DFT results

orthorhombic SrMg2WN4 in Pmn2_1, T/K = 300
functional: DFT (r2SCAN)
median group speed of heat-carrying modes in the direction of poorest heat conduction: 2.2 km/s
median relaxation time τ of the heat carriers in the most thermally resistive direction: 30 ps

monoclinic K2B2S7 in C2/c, T/K = 300
functional: DFT (r2SCAN)
median group speed of heat-carrying modes in the direction of poorest heat conduction: 1.4 km/s
median relaxation time τ of the heat carriers in the most thermally resistive direction: 8.8 ps